According to r²SCAN, Ru2Ir3 (P21/m, no. 11) has a states at Fermi level with spin-orbit coupling of 0.98 per eV per atom and a cohesive energy with spin-orbit coupling of 6.30 eV/atom.